{"formula": "HfPt2Si", "sg": "P2_1/m, monoclinic", "xc": "r²SCAN+rVV10", "remark": "doubtful: it includes the strain energy of another functional's geometry", "formation energy [eV per atom]": -0.90}
{"formula": "CCu3Te", "sg": "Pmmm, orthorhombic", "xc": "LDA", "formation energy [eV per atom]": 0.55}
{"formula": "SiTiV", "sg": "F-43m, cubic", "xc": "r²SCAN", "remark": "doubtful", "formation energy [eV per atom]": 0.26}
{"formula": "CMoNbSi", "sg": "R3m, rhombohedral", "xc": "PBEsol", "formation energy [eV per atom]": -0.31}